DFT results

HSE06 on r2SCAN geometries run on InGaZnO4 with an amorphous structure, O atom (bonded to 1 In and 2 Ga; to 2 In and 2 Ga without the defect; 3.73 Å from the defect) at an O vacancy (charge +2; the missing O was bonded to 3 In and 1 Zn; nearest metals Zn at 1.7 Å, In at 2.2 Å, In at 2.3 Å, Ga at 3.1 Å and Ga at 3.3 Å) (remark: such values missed their lab check; a learned potential made the glass; includes a lasting rearrangement of the glass) finished: quadrupole coupling C_Q of ¹⁷O = -2.80 MHz